DFT results

At the DFT (r2SCAN) level, Si in place of C close to the boundary between the SiO2 film and the 4H-SiC(1-100) substrate (4H-SiC side of interface 2, depth 2.1 Å, site with 4 Si neighbors) (remark: one site in one model; a metastable level in HSE06; includes a wider rearrangement of the stack; its depth differs with its charge; the same calculation in HSE06 missed its lab check) shows a transition level above valence band of 4H-SiC (+2/+1) of 0.68 eV.